Calculated properties

* vanadium sulfide (V₇S₈) (P1̄): r²SCAN stiffness coefficient c44 86.5 GPa, stiffness coefficient c55 88.5 GPa, stiffness coefficient c66 54.2 GPa, stiffness coefficient c14 -2.7 GPa, stiffness coefficient c15 0.8 GPa, stiffness coefficient c16 -1.1 GPa
* magnesium palladium phosphide (MgPd₅P₂) (Immm): r²SCAN stiffness coefficient c11 149 GPa, stiffness coefficient c12 106 GPa, stiffness coefficient c13 110 GPa, stiffness coefficient c22 146 GPa, stiffness coefficient c23 123 GPa, stiffness coefficient c33 184 GPa
* barium yttrium boride (Ba₂YB₁₈) (P4/mmm): r²SCAN stiffness coefficient c11 437 GPa, stiffness coefficient c12 24.6 GPa, stiffness coefficient c13 24.0 GPa, stiffness coefficient c33 432 GPa, stiffness coefficient c44 79.9 GPa, stiffness coefficient c66 96.2 GPa
* intermetallic ZrGa (Cmcm): r²SCAN stiffness coefficient c44 62.8 GPa, stiffness coefficient c55 137 GPa, stiffness coefficient c66 70.9 GPa
* calcium rhodium iridium germanide (CaRhIrGe₂) (I4̄m2): r²SCAN stiffness coefficient c11 230 GPa, stiffness coefficient c12 90.9 GPa, stiffness coefficient c13 70.9 GPa, stiffness coefficient c33 180 GPa, stiffness coefficient c44 60.1 GPa, stiffness coefficient c66 98.1 GPa
* intermetallic Mg₄ZnGa (P4/mmm): r²SCAN stiffness coefficient c11 69.2 GPa, stiffness coefficient c12 32.3 GPa, stiffness coefficient c13 43.7 GPa, stiffness coefficient c33 54.4 GPa, stiffness coefficient c44 32.0 GPa, stiffness coefficient c66 31.1 GPa
* lanthanum silver molybdenum oxide (LaAgMo₂O₈) (I4̄): r²SCAN stiffness coefficient c16 11.0 GPa
* Mg2VF6 (P42/mnm): r2SCAN+U stiffness coefficient c11 134 GPa, stiffness coefficient c12 101 GPa, stiffness coefficient c13 70.4 GPa, stiffness coefficient c33 201 GPa, stiffness coefficient c44 44.3 GPa, stiffness coefficient c66 101 GPa